ωB97M-V/SMD//B3LYP-D4 gives the aqueous cleavage of the Si-O bond of Si(OH)2-O in the ring Si(OH)2O(SiH2O) (a cluster model of strained SiO2) by water (3 additional explicit water molecules, pure water, associative mechanism) (remark: this method missed its lab check) an electronic energy of the reactant complex relative to the separated reactants of -40.3 kJ/mol, an electronic energy of the first transition state relative to the separated reactants (Si-O forms) of -30.1 kJ/mol, an electronic energy of the first intermediate relative to the separated reactants (adduct) of -50.5 kJ/mol, an electronic energy of the second transition state relative to the separated reactants (H transfer) of -42.6 kJ/mol, an electronic energy of the second intermediate relative to the separated reactants (adduct) of -42.3 kJ/mol and an electronic energy of the third transition state relative to the separated reactants (Si-O breaks) of -29.8 kJ/mol.
ωB97M-V/SMD//B3LYP-D4 gives F⁻-induced Si–Si bond scission in the silicon model cluster SiH(SiH3)2–SiH3 in water (3 additional explicit water molecules, 1 M etchant, direct pathway without adduct formation) (remark: this method missed its lab check) an electronic energy of the reactant complex relative to the separated reactants of -33.0 kJ/mol, an electronic energy of the first transition state relative to the separated reactants (Si-F forms, Si-O forms and Si-Si breaks) of 62.2 kJ/mol, an electronic energy of the intermediate relative to the separated reactants (with the bond broken and a new group on the center) of 41.1 kJ/mol, an electronic energy of the second transition state relative to the separated reactants (H transfer) of 57.6 kJ/mol and an electronic energy of the product complex relative to the separated reactants of -71.2 kJ/mol.
ωB97M-V/SMD//B3LYP-D4 gives the Ge(OH)3-OGe(OH)3 + HF2⁻ + NH4⁺ reaction (aqueous, Ge-O cleavage, GeO2 cluster model) (associative reaction path, 1 M etchant as a preformed complex, 3 added explicit waters) (remark: this method missed its lab check) an electronic energy of the reactant complex relative to the separated reactants of -65.6 kJ/mol, an electronic energy of the first transition state relative to the separated reactants (Ge-F forms) of -56.5 kJ/mol, an electronic energy of the first intermediate relative to the separated reactants (adduct) of -79.6 kJ/mol, an electronic energy of the second transition state relative to the separated reactants (H transfer) of -77.8 kJ/mol, an electronic energy of the second intermediate relative to the separated reactants (adduct) of -83.7 kJ/mol and an electronic energy of the third transition state relative to the separated reactants (Ge-O breaks) of -66.7 kJ/mol.
ωB97M-V/SMD//B3LYP-D4 gives the aqueous cleavage of the Si-O bond of Si(CH2NH2)(OH)2-OSiH3 (a cluster model of a low-k film or a silane's monolayer) by HF with H3O⁺ (3 further explicit waters, etchant at 1 mol/L, its parts already together, associative path) (remark: this method missed its lab check) an electronic energy of the reactant complex relative to the separated reactants of -139.1 kJ/mol, an electronic energy of the first transition state relative to the separated reactants (Si-F forms) of -119.6 kJ/mol, an electronic energy of the first intermediate relative to the separated reactants (adduct) of -137.4 kJ/mol, an electronic energy of the second transition state relative to the separated reactants (H transfer) of -128.6 kJ/mol, an electronic energy of the second intermediate relative to the separated reactants (adduct) of -132.2 kJ/mol and an electronic energy of the third transition state relative to the separated reactants (Si-O breaks) of -130.3 kJ/mol.
ωB97M-V/SMD//B3LYP-D4 predicts that the aqueous oxidation of the Si-H bond of Si(AsH2)(SiH3)(OH)-H (a cluster model of silicon with arsenic) by HO2⁻ (3 extra explicit H2O, [etchant] = 1 M, multistep oxidation pathway) (remark: this method missed its lab check) has an electronic energy of the reactant complex relative to the separated reactants of -68.7 kJ/mol, an electronic energy of the first transition state relative to the separated reactants (Si-O forms) of -48.2 kJ/mol, an electronic energy of the intermediate relative to the separated reactants (adduct) of -75.6 kJ/mol and an electronic energy of the product complex relative to the separated reactants of -511.2 kJ/mol.
ωB97M-V/SMD//B3LYP-D4 gives the aqueous cleavage of the Si-N bond of Si(NHSiH3)2F-NHSiH3 (a cluster model of silicon nitride) by H2SO4 (3 further explicit waters, etchant at 1 mol/L, its parts already together, associative path) (remark: this method missed its lab check) an electronic energy of the reactant complex relative to the separated reactants of -51.8 kJ/mol, an electronic energy of the first transition state relative to the separated reactants (Si-O forms and 2 H transfers) of -48.7 kJ/mol, an electronic energy of the intermediate relative to the separated reactants (adduct) of -80.2 kJ/mol, an electronic energy of the second transition state relative to the separated reactants (Si-N breaks) of -48.2 kJ/mol and an electronic energy of the product complex relative to the separated reactants of -130.5 kJ/mol.
ωB97M-V/SMD//B3LYP-D4 predicts that the aqueous reaction Si(NH2)2F-NHSiH3 + H3PO4 + H3O⁺ (Si–N cleavage, silicon nitride cluster model) (associative reaction path, 1 M etchant as a preformed complex, 3 added explicit waters) (remark: this method missed its lab check) has an electronic energy of the reactant complex relative to the separated reactants of -85.4 kJ/mol, an electronic energy of the first transition state relative to the separated reactants (Si-O forms) of -82.9 kJ/mol, an electronic energy of the first intermediate relative to the separated reactants (adduct) of -116.0 kJ/mol, an electronic energy of the second transition state relative to the separated reactants (3 H transfers) of -106.1 kJ/mol, an electronic energy of the second intermediate relative to the separated reactants (adduct) of -163.3 kJ/mol and an electronic energy of the third transition state relative to the separated reactants (Si-O forms) of -122.7 kJ/mol.
ωB97M-V/SMD//B3LYP-D4 gives the aqueous cleavage of the Si-N bond of Si(NHSiH3)2(OH)-NHSiH3 (a cluster model of silicon nitride) by water (helped by NH4⁺) (with 3 extra explicit water molecules and 1 M etchant, via an associative route) (remark: this method missed its lab check) an electronic energy of the reactant complex relative to the separated reactants of -46.1 kJ/mol, an electronic energy of the first transition state relative to the separated reactants (Si-O forms and H transfer) of 24.1 kJ/mol, an electronic energy of the first intermediate relative to the separated reactants (adduct) of -43.6 kJ/mol, an electronic energy of the second intermediate relative to the separated reactants (adduct) of -44.6 kJ/mol, an electronic energy of the second transition state relative to the separated reactants (Si-N breaks) of -40.0 kJ/mol and an electronic energy of the product complex relative to the separated reactants of -73.2 kJ/mol.
ωB97M-V/SMD//B3LYP-D4 predicts that Si–Si scission by aqueous HF/CH3COOH in Si(OH)3-SiH3 (Si cluster model) (associative reaction path, 1 M etchant as a preformed complex, 3 added explicit waters) (remark: this method missed its lab check) has an electronic energy of the reactant complex relative to the separated reactants of -40.4 kJ/mol, an electronic energy of the first transition state relative to the separated reactants (Si-F forms) of -17.9 kJ/mol, an electronic energy of the intermediate relative to the separated reactants (adduct) of -36.0 kJ/mol, an electronic energy of the second transition state relative to the separated reactants (Si-Si breaks and H transfer) of 10.3 kJ/mol and an electronic energy of the product complex relative to the separated reactants of -170.5 kJ/mol.
ωB97M-V/SMD//B3LYP-D4 gives the aqueous cleavage of the Al-O bond of AlF2(H2O)-OAl(OH)2(H2O) (a cluster model of Al2O3) by OH⁻ (3 further explicit waters, etchant at 1 mol/L, hydrolysis) (remark: this method missed its lab check; includes the metal's uptake of water; the metal may hold too few waters; forms with a further bridge, which can be much lower, were left out) an electronic energy of the reactant complex relative to the separated reactants of -149.2 kJ/mol, an electronic energy of the transition state relative to the separated reactants (Al-O breaks) of -120.8 kJ/mol and an electronic energy of the product complex relative to the separated reactants of -140.2 kJ/mol.
ωB97M-V/SMD//B3LYP-D4 predicts that aqueous-phase oxidation of the silicon–hydrogen bond in Si(OH)F2-H by peroxyacetic acid (3 extra explicit H2O, [etchant] = 1 M, multistep oxidation pathway) (remark: this method missed its lab check) has an electronic energy of the reactant complex relative to the separated reactants of -32.4 kJ/mol, an electronic energy of the first transition state relative to the separated reactants (Si-O forms and H transfer) of -11.2 kJ/mol, an electronic energy of the first intermediate relative to the separated reactants (adduct) of -29.7 kJ/mol, an electronic energy of the second transition state relative to the separated reactants (H transfer) of -14.8 kJ/mol, an electronic energy of the second intermediate relative to the separated reactants (adduct) of -18.8 kJ/mol and an electronic energy of the third transition state relative to the separated reactants (Si-O forms) of -9.9 kJ/mol.
ωB97M-V/SMD//B3LYP-D4 gives Si–Sn hydrolysis (cluster: Si(OH)3-SnH3, model for: SiGeSn, reagent and solvent: water) (3 additional explicit water molecules, pure water, associative mechanism) (remark: this method missed its lab check) an electronic energy of the reactant complex relative to the separated reactants of -39.9 kJ/mol, an electronic energy of the first transition state relative to the separated reactants (Si-O forms) of -0.7 kJ/mol, an electronic energy of the first intermediate relative to the separated reactants (adduct) of -2.7 kJ/mol, an electronic energy of the second transition state relative to the separated reactants (Si-Sn breaks) of 20.8 kJ/mol, an electronic energy of the second intermediate relative to the separated reactants (with the bond broken and a new group on the center) of 0.5 kJ/mol and an electronic energy of the third transition state relative to the separated reactants (Si-O forms) of 7.9 kJ/mol.
ωB97M-V/SMD//B3LYP-D4 gives Si–N bond cleavage in the silicon nitride cluster model Si(NH2)3-NHSiH3 by HF with H3PO4 in aqueous solution (associative reaction path, 1 M etchant as a preformed complex, 3 added explicit waters) (remark: this method missed its lab check) an electronic energy of the reactant complex relative to the separated reactants of -88.6 kJ/mol, an electronic energy of the first intermediate relative to the separated reactants (adduct) of -176.3 kJ/mol, an electronic energy of the second transition state relative to the separated reactants (H transfer) of -162.0 kJ/mol, an electronic energy of the second intermediate relative to the separated reactants (adduct) of -164.9 kJ/mol, an electronic energy of the third transition state relative to the separated reactants (Si-O forms) of -140.2 kJ/mol and an electronic energy of the third intermediate relative to the separated reactants (adduct) of -181.7 kJ/mol.
ωB97M-V/SMD//B3LYP-D4 predicts that the aqueous cleavage of the Ti-N bond of Ti(OH)3-NHTi(OH)3 (a cluster model of the oxidised surface of a nitride of Ti) by acid hydrolysis with H3O⁺ (3 further explicit waters, etchant at 1 mol/L, hydrolysis) (remark: this method missed its lab check; includes the metal's uptake of water; the metal may hold too few waters; forms with a further bridge, which can be much lower, were left out) has an electronic energy of the reactant complex relative to the separated reactants of -128.7 kJ/mol, an electronic energy of the transition state relative to the separated reactants (Ti-N breaks) of -86.0 kJ/mol and an electronic energy of the product complex relative to the separated reactants of -170.6 kJ/mol.
ωB97M-V/SMD//B3LYP-D4 predicts that the Si(OSiH3)(OH)2-OSiH3 + OH⁻ + N(CH3)4⁺ reaction (aqueous, Si-O cleavage, SiO2 cluster model) (associative reaction path, 1 M etchant as a preformed complex, 3 added explicit waters) (remark: this method missed its lab check) has an electronic energy of the reactant complex relative to the separated reactants of -95.2 kJ/mol, an electronic energy of the first transition state relative to the separated reactants (Si-O forms and H transfer) of -52.2 kJ/mol, an electronic energy of the intermediate relative to the separated reactants (adduct) of -93.0 kJ/mol, an electronic energy of the second transition state relative to the separated reactants (Si-O breaks) of -62.5 kJ/mol and an electronic energy of the product complex relative to the separated reactants of -94.4 kJ/mol.
ωB97M-V/SMD//B3LYP-D4 predicts that the wet-chemical oxidation of the germanium–silicon bond in Ge(GeH3)2(OH)–SiH3 (SiGe cluster model) by aqueous peracetic acid (3 extra explicit H2O, [etchant] = 1 M, multistep oxidation pathway) (remark: this method missed its lab check) has an electronic energy of the reactant complex relative to the separated reactants of -44.5 kJ/mol, an electronic energy of the intermediate relative to the separated reactants (with the bond whole) of -8.4 kJ/mol, an electronic energy of the second transition state relative to the separated reactants (Ge-O forms, Ge-Si breaks and O-O breaks) of 8.4 kJ/mol and an electronic energy of the product complex relative to the separated reactants of -499.9 kJ/mol.